Calculated properties

When Y/Ta-substituted CaTiO3 in the perovskite structure (1 Ti-site Y and 1 Ti-site Ta per 8 f.u.) (most stable configuration found, fully relaxed, P1 symmetry, pseudocubic a ≤ b ≤ c) is calculated with LDA (remark: not checked against measurements; includes local shifts around the defects), the mean polar displacement Δ_Ti along a is 0.031 Å, the average Ti polar off-centering along b is 0.010 Å and the polar displacement parallel to c averaged over titanium sites is 0.009 Å.
We ran r²SCAN+rVV10 on Sr2TiO4 in the Ruddlesden-Popper structure with lanthanum and sodium dopants on strontium sites (2 La and 2 Na in 4 formula units) (lowest arrangement found, stress-free, space group Cmm2, the ideal Ruddlesden-Popper cell's axes a ≤ b) (remark: not checked against measurements; includes local shifts around the defects) and found that its mean polar displacement Δ_Ti along a is 0.000 Å, its average Ti polar off-centering along b is 0.000 Å and its polar displacement parallel to c averaged over titanium sites is 0.092 Å.
When rutile TiO2 with 2 Sc_Ti and 1 V_O per 8-f.u. cell (lowest arrangement found, (110) film clamped to the lattice of IrO2, space group Imm2, the ideal rutile cell's axes a ≤ b) is calculated with GGA-PBEsol (remark: not checked against measurements; for one orientation of the dopants; undoped rutile TiO2 comes out much too soft; includes local shifts around the defects), the mean polar displacement Δ_Ti along a is 0.074 Å, the average Ti polar off-centering along b is 0.074 Å, the polar displacement parallel to c averaged over titanium sites is 0.000 Å and the ionic polarization calculated from formal charges is 12.5 μC cm⁻².
We ran LDA on Sr-doped rutile TiO2 with 2 Sr replacing Ti and 2 O vacancies per 8 formula units (lowest-energy configuration found, relaxed to zero stress, space group P1, parent rutile axes with a ≤ b) (remark: not checked against measurements; the rutile cell is probably only metastable; the rutile cell is partly reconstructed; functionals give different forms of the rutile cell; undoped rutile TiO2 comes out much too soft; includes local shifts around the defects) and found that its mean polar displacement Δ_Ti along a is 0.013 Å, its average Ti polar off-centering along b is 0.000 Å, its polar displacement parallel to c averaged over titanium sites is 0.052 Å and its ionic polarization calculated from formal charges is 18.5 μC cm⁻².
We ran LDA on an anatase TiO2 supercell of 8 formula units with 1 Ti replaced by Ba and 1 O vacancy (lowest-energy arrangement identified, unstressed, Cm, a ≤ b in the ideal anatase setting) (remark: not checked against measurements; the anatase cell is probably only metastable; the anatase cell is partly reconstructed; an anion lies between two sites, so this means little; functionals give different space groups; includes local shifts around the defects) and found that its mean polar displacement Δ_Ti along a is 0.000 Å, its average Ti polar off-centering along b is 0.164 Å and its polar displacement parallel to c averaged over titanium sites is 0.165 Å.
When Sr3Ti2O7 in the Ruddlesden-Popper structure with aluminum and niobium dopants on titanium sites (1 Al and 1 Nb in 2 formula units) (lowest arrangement found, stress-free, space group Amm2, the ideal Ruddlesden-Popper cell's axes a ≤ b) is calculated with r²SCAN+rVV10 (remark: not checked against measurements; includes local shifts around the defects), the mean polar displacement Δ_Ti along a is 0.000 Å, the average Ti polar off-centering along b is 0.000 Å, the polar displacement parallel to c averaged over titanium sites is 0.040 Å and the ionic polarization calculated from formal charges is 1.0 μC cm⁻².
When Ba-doped SrTiO3 perovskite (3 Ba replacing Sr per 8 f.u.) (monoclinic Cm, one special quasirandom structure, stress-free, pseudocubic axes a ≤ b ≤ c) is calculated with GGA-PBEsol (remark: not checked against measurements; omits the quantum motion that keeps real SrTiO3 non-polar; includes local shifts around the defects), the mean polar displacement Δ_Ti along a is 0.066 Å, the average Ti polar off-centering along b is 0.072 Å and the polar displacement parallel to c averaged over titanium sites is 0.072 Å.
When TiO2 (anatase, 8 f.u. cell, 1 Te in place of Ti) (stress-free, space group Cm, the ideal anatase cell's axes a ≤ b) is calculated with r²SCAN+rVV10 (remark: not checked against measurements; functionals disagree on whether it's polar; includes local shifts around the defects), the mean polar displacement Δ_Ti along a is 0.000 Å, the average Ti polar off-centering along b is 0.038 Å and the polar displacement parallel to c averaged over titanium sites is 0.003 Å.
When yttrium-doped TiO2 anatase with interstitial hydrogen (1 Y in place of Ti and 1 H_int in 8 formula units) (most stable configuration found, fully relaxed cell, P1 symmetry, ideal anatase axes with a ≤ b) is calculated with LDA (remark: not checked against measurements; includes local shifts around the defects), the mean polar displacement Δ_Ti along a is 0.019 Å, the average Ti polar off-centering along b is 0.035 Å and the polar displacement parallel to c averaged over titanium sites is 0.044 Å.
When TiO2 in the rutile structure with Zr occupying 1 of the Ti sites in 8 formula units (P1 phase under (001) epitaxial strain of +2%, referred to ideal rutile axes a ≤ b) is calculated with GGA-PBEsol (remark: not checked against measurements; functionals disagree on how polar it is; undoped rutile TiO2 comes out much too soft; includes local shifts around the defects), the mean polar displacement Δ_Ti along a is 0.041 Å, the average Ti polar off-centering along b is 0.013 Å and the polar displacement parallel to c averaged over titanium sites is 0.001 Å.
We ran GGA-PBEsol on (In, W) co-doped rutile TiO2 with 2 In and 1 W on Ti sites in 8 formula units (stress-free Imm2 phase, lowest-energy configuration sampled, parent rutile axes ordered a ≤ b) (remark: not checked against measurements; undoped rutile TiO2 comes out much too soft; includes local shifts around the defects) and found that its mean polar displacement Δ_Ti along a is 0.044 Å, its average Ti polar off-centering along b is 0.044 Å and its polar displacement parallel to c averaged over titanium sites is 0.000 Å.
When (Al, F) co-doped rutile TiO2 with 1 Al replacing Ti and 1 F replacing O in 8 formula units (lowest-energy config. found, fully strained (101) epi film on IrO2, SG P1, ideal rutile a, b, c axes) is calculated with GGA-PBEsol (remark: not checked against measurements; for one orientation of the dopants; undoped rutile TiO2 comes out much too soft; includes local shifts around the defects), the mean polar displacement Δ_Ti along a is 0.013 Å, the average Ti polar off-centering along b is 0.014 Å, the polar displacement parallel to c averaged over titanium sites is 0.055 Å and the ionic polarization calculated from formal charges is 9.9 μC cm⁻².